## MgSn2GeO4 (No. 6)
rVV10 results
conduction-band effective mass: 0.41 mₑ

## 3R-MoS2 (R3m), sheet, 4 layers
r2SCAN+rVV10 results
remark: doubtful
conduction-band effective mass: 0.72 mₑ

## BiTeI (P3m1), sheet, 2 layers
r2SCAN+SOC results
conduction-band effective mass: 0.28 mₑ

## Cs2MnH6 (No. 225)
DFT-PBEsol results
conduction-band effective mass: 2.80 mₑ

## MgSiO3 (R32)
DFT-PBE results
conduction-band effective mass: 0.38 mₑ

## Pb3SSeTe (No. 156)
PW91 results
conduction-band effective mass: 0.13 mₑ

## Ga2AlAs3 (No. 6)
DFT-r2SCAN results
conduction-band effective mass: 0.08 mₑ

## Cs3K3ZnSe4 (No. 186)
DFT-PBEsol results
conduction-band effective mass: 0.26 mₑ

## 2H-MoTe2 (P63/mmc)
rev-vdW-DF2 results
conduction-band effective mass: 0.50 mₑ

## In3Ga5Se8, free-standing 2D crystal
DFT-PBEsol results
conduction-band effective mass: 0.17 mₑ

## TiGe3As4O2 (No. 1)
DFT-PBE results
remark: doubtful
conduction-band effective mass: 1.00 mₑ

## BaSrMn2O6 (No. 187)
DFT-PBE results
remark: not the ground state
conduction-band effective mass: 0.77 mₑ

## BaSrZrTiO6 (No. 216)
DFT-PBEsol results
conduction-band effective mass: 0.58 mₑ

## Sb3GaS4Te2 (No. 8)
rev-vdW-DF2 results
conduction-band effective mass: 0.27 mₑ

## CdI2-type tin diselenide, free-standing 2D crystal, thickness of 3 layers
PBE+D3(BJ) results
conduction-band effective mass: 0.45 mₑ

## HgZn4S5 (No. 160)
PBEsol+D3(BJ) results
conduction-band effective mass: 0.14 mₑ

## Sb2ScFeO6 (R3m)
DFT (LDA) results
remark: not the ground state; doubtful
conduction-band effective mass: 2.56 mₑ

## Sb4Se3S3 (Pmn21)
DFT (LDA) results
conduction-band effective mass: 0.48 mₑ

## WSSe (No. 160), free-standing 2D crystal, thickness 1 layer
DFT (LDA) results
remark: doubtful
conduction-band effective mass: 0.66 mₑ

## Ag2PbSiS4 (No. 39)
DFT-PBEsol results
remark: doubtful: the gap is so narrow that the bands may be inverted
conduction-band effective mass: 0.48 mₑ

## pyrite-type magnesium ditelluride
DFT-PBEsol results
conduction-band effective mass: 0.41 mₑ

## TaNbO5 (No. 26)
DFT-PBE results
remark: doubtful
conduction-band effective mass: 0.77 mₑ

## MgZnCl4 (No. 10)
GLLB-SC results
conduction-band effective mass: 0.57 mₑ

## AlInO3 (No. 161)
DFT (LDA) results
conduction-band effective mass: 0.31 mₑ